DFT results

(010) Bi3 In1 Se6 surface in P2_1/m, 4.1 Å thick layer; DFT-HSE06; valence band maximum below the vacuum level: 6.1 eV